Crystal	Space group	System	Functional	Result
Rb2GeAs2	Ibam	element: As	DFT (PBE)	main component V$_{zz}$ of the arsenic EFG tensor -22.06 10²¹ V/m²; η$_{Q}$(As) 0.74; ⁷⁵As quadrupole coupling constant 165.9 MHz; ν$_{NQR}$(⁷⁵As) 90.22 MHz
Al1 As4 Rb2 Sc1	P4$_{2}$/m	-	r2SCAN+rVV10	main component V$_{zz}$ of the arsenic EFG tensor 30.00 10²¹ V/m²; η$_{Q}$(As) 0.59; ν$_{NQR}$(⁷⁵As) 119.16 MHz; ⁷⁵As quadrupole coupling constant 225.59 MHz
As1 O1 Rh1	P2$_{1}$2$_{1}$2$_{1}$	element: As	DFT (PBE)	main component V$_{zz}$ of the arsenic EFG tensor 25.79 10²¹ V/m²; η$_{Q}$(As) 0.32; ⁷⁵As quadrupole coupling constant 193.9 MHz; ν$_{NQR}$(⁷⁵As) 98.6 MHz